DFT results

Crystal; Space group; Theory; Result
ordered Ag2Ga2.5Al0.5; P2/m, no. 10; DFT (r2SCAN); "imaginary part of the interband dielectric function at 0.5 eV 126; imaginary part of the interband dielectric function at 0.75 eV 65; imaginary part of the interband dielectric function at 1 eV 44; imaginary part of the interband dielectric function at 1.25 eV 42; imaginary part of the interband dielectric function at 1.5 eV 27; imaginary part of the interband dielectric function at 2 eV 21"
Ir4Sr2Ge3Sb; P-4m2, no. 115; DFT (r2SCAN); "imaginary part of the interband dielectric function at 3 eV 8.8; imaginary part of the interband dielectric function at 5 eV 6.1"
magnesium titanium sulfide (MgTi6S12); C2/m, no. 12; DFT (r2SCAN); "imaginary part of the interband dielectric function at 3 eV 4.0; imaginary part of the interband dielectric function at 5 eV 9.1"
Pd2CuAu4; C2/m; DFT (r2SCAN); "imaginary part of the interband dielectric function at 0.5 eV 39; imaginary part of the interband dielectric function at 0.75 eV 19; imaginary part of the interband dielectric function at 1 eV 18; imaginary part of the interband dielectric function at 1.25 eV 18; imaginary part of the interband dielectric function at 1.5 eV 17; imaginary part of the interband dielectric function at 2 eV 14"
Pr2Zn5Sn; Cmcm; DFT (r2SCAN); "imaginary part of the interband dielectric function at 0.5 eV 62; imaginary part of the interband dielectric function at 0.75 eV 42; imaginary part of the interband dielectric function at 1 eV 33; imaginary part of the interband dielectric function at 1.25 eV 29; imaginary part of the interband dielectric function at 1.5 eV 26; imaginary part of the interband dielectric function at 2 eV 17"
Mg3Cu intermetallic; Pnma, no. 62; DFT (r2SCAN); "imaginary part of the interband dielectric function at 0.5 eV 128; imaginary part of the interband dielectric function at 0.75 eV 100; imaginary part of the interband dielectric function at 1 eV 80; imaginary part of the interband dielectric function at 1.25 eV 50; imaginary part of the interband dielectric function at 1.5 eV 26; imaginary part of the interband dielectric function at 2 eV 12"
LuRu intermetallic; Pm-3m, no. 221; DFT (r2SCAN); "imaginary part of the interband dielectric function at 0.5 eV 19; imaginary part of the interband dielectric function at 0.75 eV 7.0; imaginary part of the interband dielectric function at 1 eV 3.1; imaginary part of the interband dielectric function at 1.25 eV 4.7; imaginary part of the interband dielectric function at 1.5 eV 5.4; imaginary part of the interband dielectric function at 2 eV 8.3"
HfTiNb2; F-43m; DFT (r2SCAN); "imaginary part of the interband dielectric function at 0.5 eV 94; imaginary part of the interband dielectric function at 0.75 eV 43; imaginary part of the interband dielectric function at 1 eV 35; imaginary part of the interband dielectric function at 1.25 eV 31; imaginary part of the interband dielectric function at 1.5 eV 18; imaginary part of the interband dielectric function at 2 eV 12"
Sr3Pd2Ag2Ge4; Immm; DFT (r2SCAN); "imaginary part of the interband dielectric function at 0.5 eV 22; imaginary part of the interband dielectric function at 0.75 eV 20; imaginary part of the interband dielectric function at 1 eV 17; imaginary part of the interband dielectric function at 1.25 eV 26; imaginary part of the interband dielectric function at 1.5 eV 20; imaginary part of the interband dielectric function at 2 eV 10"
Y3Ru3Zn intermetallic; Cmcm, no. 63; DFT (r2SCAN); "imaginary part of the interband dielectric function at 0.5 eV 57; imaginary part of the interband dielectric function at 0.75 eV 40; imaginary part of the interband dielectric function at 1 eV 38; imaginary part of the interband dielectric function at 1.25 eV 34; imaginary part of the interband dielectric function at 1.5 eV 27; imaginary part of the interband dielectric function at 2 eV 23"
magnesium ruthenium phosphide (MgRuP); Pnma, no. 62; DFT (r2SCAN); "imaginary part of the interband dielectric function at 3 eV 15; imaginary part of the interband dielectric function at 5 eV 8.8"
V4Cr3Al intermetallic; P4/mmm, no. 123; DFT (r2SCAN); "imaginary part of the interband dielectric function at 0.5 eV 60; imaginary part of the interband dielectric function at 0.75 eV 46; imaginary part of the interband dielectric function at 1 eV 35; imaginary part of the interband dielectric function at 1.25 eV 25; imaginary part of the interband dielectric function at 1.5 eV 22; imaginary part of the interband dielectric function at 2 eV 27"
WPd12In3; P4/mmm; DFT (r2SCAN); "imaginary part of the interband dielectric function at 0.5 eV 50; imaginary part of the interband dielectric function at 0.75 eV 54; imaginary part of the interband dielectric function at 1 eV 52; imaginary part of the interband dielectric function at 1.25 eV 49; imaginary part of the interband dielectric function at 1.5 eV 46; imaginary part of the interband dielectric function at 2 eV 26"
CaMg6Ga6 intermetallic; Immm, no. 71; DFT (r2SCAN); "imaginary part of the interband dielectric function at 3 eV 10; imaginary part of the interband dielectric function at 5 eV 2.5"
Y2Al intermetallic; Cmcm, no. 63; DFT (r2SCAN); "imaginary part of the interband dielectric function at 3 eV 14; imaginary part of the interband dielectric function at 5 eV 4.7"
Mg2Ag4Sn intermetallic; Immm, no. 71; DFT (r2SCAN); "imaginary part of the interband dielectric function at 3 eV 7.7; imaginary part of the interband dielectric function at 5 eV 3.1"